Simulation summary

1. β-Al₃Dy: r2SCAN heat of formation -0.47 eV/atom
2. Co₄YB (P6/mmm, No. 191): r2SCAN (remark: the magnetic order is undecided) magnetization M 0.75 Bohr magnetons per atom [experiment: saturation moment per atom = 0.443 μB]
3. FeNi8 (I4/mmm): r2SCAN magnetization M 0.96 Bohr magnetons per atom
4. ZnIrTi (P-3m1, No. 164): r2SCAN density 11.63 g/cm^3, energy above the lowest-energy combination of other phases -33 meV per atom, cohesive energy per atom 5.13 eV/atom, total DOS at the Fermi energy 0.23 per eV per atom
5. Co₅Fe₆Mn (Cmmm, No. 65): r2SCAN incompressibility 180 GPa
6. RuRhO₄ (Cmmm, No. 65): r2SCAN largest site-resolved magnetic moment 0.38 Bohr magnetons, saturation magnetic polarisation Js 0.00 T, abs((N_↑ − N_↓)/(N_↑ + N_↓)) at EF 0.00 %, magnetic energy difference ΔE = E_other − EFM (lowest-energy other order) -13 meV per magnetic atom
7. Ta5B6 (Cmmm), (151) surface: r2SCAN specific surface energy 3.19 J/m²
8. In₂PtCa (Cmcm, No. 63): r2SCAN projected density of states (PDOS) of platinum d orbitals at EF 0.183 per eV per Pt atom